Calculated properties

According to HISS, the Ga$_2$Cu$_3$Y (10$\bar{1}$0) surface in P6$_3$/mmc (7.1 Å thick film) has a work function φ of 4.20 eV.
According to r2SCAN+SOC, a Mg$_{Ba}$ (q = 0) center in Ag$_7$MgBa$_2$ in P$\bar{4}$m2 (periodic cell with 30 atoms) has a near-Fermi-level density of states (DOS, window half-width ≈ 0.4 eV) of 0.376 states/eV per atom.